Simulation summary

Formula  System  Functional  Remark  Result
SiH2CH2CHCH2 adsorbed on Si-terminated MnP-type RhSi(011) (axes b < a < c)  -  rev-vdW-DF2  -  shortest C–Rh bond length between adsorbate and surface 2.21 Å; shortest C–Si bond length between adsorbate and surface 1.92 Å; shortest Si–Rh bond length between adsorbate and surface 2.38 Å; shortest H–Rh bond length between adsorbate and surface 1.80 Å; d_max(C-C) within the adsorbate 1.53 Å; C-Si bond length of the adsorbed species 1.90 Å
atomic C adsorbed on Rh(211) precovered with 19.7 O per nm²  1.07 nm² cell  rev-vdW-DF2  the surface itself rearranges; the layer rearranges into a higher form than its reference, and a lower one may exist; an adsorbed state may be short-lived; may include a further rebuilding of the surface  shortest C–Rh bond length between adsorbate and surface 1.95 Å
CH₃NC(CH₃)NCH* on Al/Rh-terminated RhAl(110)  -  rev-vdW-DF2  -  shortest C–Rh bond length between adsorbate and surface 2.04 Å; shortest N–Al bond length between adsorbate and surface 2.03 Å; shortest N–Rh bond length between adsorbate and surface 2.20 Å; d_max(C-N) within the adsorbate 1.46 Å; d(C–C) in the adsorbate 1.49 Å